First-principles data

We ran SevenNet-l3i5+D3(BJ) (machine-learned potential) on PbSiS4 [P-4m2] and found that its lowest ω<sub>opt</sub>(Γ) (< 0 if imaginary) is -62.56 cm-1.